Calculated properties

A C atom (bonded to 3 H and O) of intact adsorbed MeOH on bare NiAl(110) (coverage 1.08 per nm²) was studied in RPBE ΔSCF on r²SCAN+rVV10 geometries (remark: not checked against measurements), where its core-level C 1s binding-energy shift (relative to C bonded to 3 H and O in gaseous MeOH, after adding the adsorbate-free surface's work function) equals -1.03 eV. Within RPBE//rev-vdW-DF2, the reaction SiHCH2CHCH2* → SiCH2CHCH2* + H* on Si-terminated MnP-type RhSi(011) (axes b < a < c) (remark: not checked against measurements) is found to have a reaction energy (each species adsorbed separately) of -0.18 eV. A Si atom (in C3H7Cl2Si; bonded to C and 2 Cl, and to O of the surface) of reacted Si(nPr)Cl3 (split into C3H7Cl2Si (on O) and Cl (on Si)) on amorphous SiO2 after drying, with 1.4 free OH/nm² and exposed, strained Si centers (adsorbed at an areal density of 0.69/nm²) was studied in r²SCAN+rVV10 (remark: one small patch, and a learned potential made the glass; the surface is metastable, as it has a lower form; other products may be lower), where its bond length Si-C equals 1.84 Å, its shortest bond length Si-Cl equals 2.05 Å, its longest bond length Si-Cl equals 2.06 Å, its bond length Si-O (to the surface) equals 1.61 Å and its height above the adsorbate-free surface's top heavy atom equals 0.5 Å. Within HSE06 + Boltzmann transport with a constant relaxation time, TaIrSi [Pnma, no. 62] (r2SCAN-relaxed structure, b < a < c) (remark: the same calculation in r2SCAN missed its lab check on Hall coefficients for a constant mean free path; a component's sign depends on the scattering that is assumed) is found to have an ordinary weak-field Hall coefficient at 295 K (negative if electron-like) (field along a) of -8.02 ×10⁻¹⁰ m³/C, an ordinary weak-field Hall coefficient at 295 K (negative if electron-like) (field along b) of -1.60 ×10⁻¹⁰ m³/C, an ordinary weak-field Hall coefficient at 295 K (negative if electron-like) (field along c) of -21.8 ×10⁻¹⁰ m³/C and an ordinary weak-field Hall coefficient at 295 K (negative if electron-like) (averaged over directions) of -10.5 ×10⁻¹⁰ m³/C. A Zn atom (bonded to 5 O; 2.60 Å from the defect) at interstitial H (charge +1; as a hydroxyl; nearest metals Zn at 2.5 Å, Zn at 2.6 Å, Zn at 2.6 Å, Zn at 2.9 Å and Zn at 3.0 Å) in amorphous multicomponent oxide with In, Ga and Zn cations in a mole ratio of 1:1:2 was studied in HSE06 on r²SCAN geometries (remark: such values missed their lab check; a learned potential made the glass; includes a lasting rearrangement of the glass), where its quadrupole coupling C_Q of ⁶⁷Zn equals -28.0 MHz. Within r²SCAN-D4//ωB97X-D3(BJ), the gas-phase dissociative ionization e⁻ + ZnCl2(PH3) → ZnCl(PH3) + Cl⁺ + 2 e⁻ (remark: not checked against measurements) is found to have a thermochemical threshold energy at 0 K of 17.53 eV. Within LAK on r²SCAN geometries, an H atom (of a hydroxyl; nearest O at 0.989 and 1.73 Å; its O has Ga at 1.88 Å (which has 4 O), Zn at 1.99 Å (4 O)) at interstitial H (charge +1; as a hydroxyl; nearest metals Ga at 2.4 Å, Zn at 2.4 Å, Zn at 2.4 Å, Zn at 2.7 Å and Zn at 2.9 Å) in amorphous Ga-Zn-O with Ga:Zn = 1:2 (remark: such values missed their lab check, which had only other elements; a learned potential made the glass; includes a lasting rearrangement of the glass) is found to have a quadrupole coupling C_Q of ²H of 0.217 MHz and a field-gradient asymmetry η of 0.11. Within r2SCAN meta-GGA, silicon on the gallium site with added hydrogen near the interface of a-Al2O3 on a-InGa3Zn2O8 (distance from interface 1 into the amorphous InGa3Zn2O8: 2.0 Å) (remark: one site in one model; the passivant doesn't stay bonded at the defect; its depth differs with its charge; not checked against measurements) is found to have a binding energy (positive if bound) relative to interstitial H 5.5 Å into the amorphous InGa3Zn2O8 (Fermi level at the VBM of amorphous InGa3Zn2O8) of -0.28 eV, a binding energy (positive if bound) relative to interstitial H 5.5 Å into the amorphous InGa3Zn2O8 (Fermi level at mid-gap of amorphous InGa3Zn2O8) of -0.28 eV and a binding energy (positive if bound) relative to interstitial H 5.5 Å into the amorphous InGa3Zn2O8 (Fermi level at the CBM of amorphous InGa3Zn2O8) of -0.28 eV. The reaction LaCl2* + F* → La vacancy + LaFCl2(g) at a top La atom (originally bonded to 9 F) on (0001) surface of LaF3 (in-plane supercell area: 1.33 nm2) was studied in RPBE//r²SCAN+rVV10 (remark: not checked against measurements), where its desorption energy of the etch product equals 3.03 eV. Within r²SCAN-D4/SMD//B3LYP-D4, the process HF + SiF3(SiH2OH) → SiHF3 + SiH2F(OH) in the aqueous phase (1 M undissociated species in pure water, implicit solvent only) (remark: checked against only a few measurements; the continuum hydrates HF too weakly) is found to have a Gibbs energy of reaction at 25 °C of -159.0 kJ/mol. Within optB88-vdW on rev-vdW-DF2 geometries, an ordered monolayer of the carboxylic acid C9H18O2 (R-COOH → RCOO* + ½ H2, R = octyl) on bare W(110) (4.04 molecules per nm², 2 per cell) (remark: not checked against measurements; a carboxylate has bent over, and binds through its carbon too) is found to have a reaction energy per molecule (from the uncoated surface and the gas, negative if favourable) of -3.02 eV. Within HSE06 hybrid DFT, F on O's site in amorphous In-Ga-Zn oxide (In:Ga:Zn = 3:1:1) (at an O site originally bonded to Ga at 1.85 Å, Ga at 1.95 Å, In at 2.16 Å) (remark: a learned potential made the glass; not checked against measurements; one site in one model) is found to have a transition level below conduction band (+1/-1) of -1.55 eV. Within r²SCAN+rVV10, Rh_6 adsorbed on NH-for-N substituted TiN(111) (the next N layer fully replaced by NH) (most stable flat-lying geometry) (remark: a lower flat form between the capping groups may have been missed; an idealized termination) is found to have a shortest Rh-Rh distance within the cluster of 2.29 Å, a shortest distance to a surface H atom of 2.01 Å, a net Bader charge on the cluster of -0.36 e, a net Hirshfeld spin moment on the cluster of 7.4 μB and an adhesion energy against the free cluster frozen in this shape (positive if bound) of 2.30 eV. Within RPBE//r²SCAN+rVV10, the reaction Sn(CH3)2* + 2 F* → Sn vacancy + SnF2(CH3)2(g) at a top Sn atom (originally bonded to 6 F) on (001) surface of SnF4 (in-plane supercell area: 1.65 nm2) (remark: not checked against measurements; a state may be metastable) is found to have a desorption energy of the etch product of -0.02 eV. polar o-Hf0.5Zr0.5O2 with 3.12% of the cations replaced by Ca and 1.56% of the O sites left vacant as compensation (biaxially strained (-1%) (001) film, single Zr16Hf15CaO63 SQS, coherent polarization reversal, O-crossing path through Pbcm (cation planes traversed)) was studied in r²SCAN+rVV10 (remark: this method missed its lab check; real films switch at far lower fields), where its intrinsic coercive field from the path's steepest slope (forward) equals 17.7 MV/cm and its intrinsic coercive field from the path's steepest slope (backward) equals 19.4 MV/cm. Within r2SCAN meta-GGA, an O atom (bonded to 2 In and 1 Ga; 2.51 Å from the defect) at interstitial H (charge -1; as H on metal; nearest metals In at 1.9 Å, In at 2.0 Å, In at 2.2 Å, Zn at 2.9 Å and In at 3.5 Å) in amorphous multicomponent oxide with In, Ga and Zn cations in a mole ratio of 5:1:6 (remark: not checked against measurements; a learned potential made the glass; usually not the lowest form at this charge; includes a lasting rearrangement of the glass; without the cell's charged background, about 0.2 eV higher per unit of positive charge; with the core hole its sign may differ) is found to have an initial-state O 1s binding-energy shift (relative to its element's mean in the defect-free film) of -0.09 eV and an initial-state O 1s binding-energy shift (relative to the same atom without the defect) of 0.17 eV. Within r²SCAN+rVV10, an isolated Ru adatom on single-layer WS2 (unreacted adsorbed state) (remark: this method missed its lab check) is found to have a binding energy against the free atom (positive if bound) of 2.52 eV. Within rev-vdW-DF2, a 3-layer stack of MoSi2N4 in AbBcBbA BcCaCcB CaAbAaC stacking (sites labeled bottom to top, uppercase for anions and lowercase for cations) (remark: not checked against measurements) is found to have a spacing between the facing atomic planes of layers 1 and 2 (from the bottom) of 2.995 Å and a spacing between the facing atomic planes of layers 2 and 3 (from the bottom) of 2.995 Å. Within HSE06-D3(BJ)//r²SCAN+rVV10, the reaction Ru(cymene)(chd) → Ru(cymene)* + chd (Ru(cymene)(chd) = (1,3-cyclohexadiene)(p-cymene)ruthenium) on non-crystalline Al2O3 with 7.2 surface OH groups per square nanometer (1.11 nm² periodic slab model) (remark: not checked against measurements; one patch of a glass that a learned potential made; other bonds change too; the slab has a lower form) is found to have a reaction energy (from the separated reactants to the separated products) of 2.31 eV. An In atom (neighbours O at 2.01, 2.10, 2.16, 2.32 and 2.45 Å; nearest metal In at 3.08 Å) in amorphous In-Ga-Zn oxide (In:Ga:Zn = 2:1:1) (defect-free, quenched sample 3) was studied in HSE06 ΔSCF on r²SCAN geometries (remark: not checked against measurements; a learned potential made the glass), where its core-level In 3d binding-energy shift (relative to its element's mean in the defect-free film) equals 0.75 eV. P42/nmc-phase Hf0.5Zr0.5O2 whose cation sites are 12.5% La and whose O sites are 3.12% vacant, the vacancies compensating the dopant (ε_xx = ε_yy = -2% referred to the polar phase's (001) plane, this phase's own lowest-energy orientation, one SQS realization, Hf14Zr14La4O62) was studied in DFT-LDA (remark: not checked against measurements; the tetragonal cell is distorted, and is tetragonal only on average), where its mean optical permittivity equals 5.29. Within B2GP-PLYP-D3(BJ)//ωB97X-D3(BJ), O-atom loss on electron ionization of gaseous MoOBr4 (products: MoBr4⁺ + O + 2 e⁻) (remark: not checked against measurements) is found to have a thermochemical threshold energy at 0 K of 13.09 eV. H_i in a-In-Ga-Zn-O (In:Ga:Zn = 2:3:1) (174-atom supercell, sample 5) was studied in HISS + transition-state theory with r²SCAN prefactors (remark: a learned potential made the glass; the activation energy is too high, to judge by measurements; the highest saddle's energy is only estimated), where its activation energy of the defect's diffusivity (charge +1, 100 to 400 °C) equals 1.69 eV and its log10 of the diffusivity's Arrhenius prefactor in cm²/s (charge +1, 100 to 400 °C) equals -0.9. Within DFT-LDA, polar o-Hf0.5Zr0.5O2 with 12.5% of the cations replaced by La and 3.12% of the O sites left vacant as compensation (cell and ions relaxed to zero stress, single Hf14Zr14La4O62 SQS cell, single-domain state, 1 along the long axis, 3 along P measured from the fluorite phase) (remark: not checked against measurements; functionals disagree widely) is found to have a piezoelectric constant e33 of -0.74 C/m². Within PBE0-D3(BJ)//ωB97X-D3(BJ), the BF⁺ + NH2 + 2e⁻ channel in electron ionization of gas-phase BF(NH2) (remark: not checked against measurements) is found to have a thermochemical threshold energy at 0 K of 14.47 eV. the reaction Ni(tmeda)Cl2* → Ni(tmeda)Cl* + Cl* on Ni/Si-terminated NiSi(111) (tmeda: tetramethylethylenediamine) was studied in r²SCAN+rVV10//rev-vdW-DF2 (remark: this method puts whole depositions too far uphill; may be bound too weakly, as this method favours another spin), where its reaction energy (each species adsorbed separately) equals -2.00 eV. S at a substitutional site (SC) in cubic diamond (carbon) (defect charge of +2) was studied in r2SCAN meta-GGA, where its distance from S to C (the 4 nearest C) equals 1.69 Å and its stretching force constant between S and C (the 4 nearest C) equals 17.6 eV/Å². the Si adatom on Si-terminated CsCl-type RuSi(111) (ideal cut, lowest-energy termination) was studied in RPBE (remark: the same calculation in r2SCAN missed its lab check on pure metals' adatoms; this ideal face wouldn't be stable in equilibrium), where its migration barrier equals 0.86 eV. An H atom (neighbours Ga at 1.67 Å (which has 3 O), In at 2.04 Å (5 O), In at 2.40 Å (5 O); nearest O at 2.52 and 2.59 Å) at an O vacancy holding two H (charge +2; as one H on metal and a hydroxyl; the missing O was bonded to 2 In and 1 Ga; nearest metals Ga at 1.9 Å, In at 2.0 Å, In at 2.3 Å, Ga at 3.3 Å and Zn at 3.6 Å) in amorphous InGaZnO4 (cooled at 3 K/ps) was studied in LAK on r²SCAN geometries (remark: such values missed their lab check, which had only other elements; a learned potential made the glass), where its quadrupole coupling C_Q of ²H equals 0.061 MHz and its field-gradient asymmetry η equals 0.45. Within optB86b-vdW on r²SCAN geometries, Al solute in IrO2 (iridium(IV) oxide) [P42/mnm, no. 136] (element-rich limits at μ_i = μ_i(pure element) or where a vacancy formation energy reaches zero, other compounds neglected) (remark: not checked against measurements) is found to have an equilibrium activation energy of diffusion as an interstitial, from its most stable site (Ir-rich) of 5.20 eV and an equilibrium activation energy of diffusion as an interstitial, from its most stable site (O-rich) of 8.04 eV. a free-standing (101) film of 3 cation layers cut from non-polar orthorhombic (Pbcn) Hf0.5Zr0.5O2 (indexed on a 4.9 × 5.7 × 5.2 Å cell, Hf and Zr in alternate planes, bare) was studied in one-shot HSE06 on r²SCAN+rVV10 orbitals and geometries (remark: not checked against measurements), where its energy of the crystal that it was cut from relative to the bulk monoclinic (P21/c) phase equals 82.2 meV per cation. Mg in an interstitial position (Mg_{i}) in Si2CN4 (silicon carbodiimide nitride) [Aea2, no. 41] was studied in r2SCAN meta-GGA (remark: this charge state isn't settled), where its Bader charge of the Mg atom (defect charge +2) equals 1.75 e, its Bader charge of the Mg atom (defect charge +1) equals 1.74 e, its Bader charge of the Mg atom (defect charge -1) equals 1.72 e, its Bader charge of the Mg atom (defect charge -2) equals 1.69 e and its Bader charge of the Mg atom (defect charge -4) equals 1.68 e.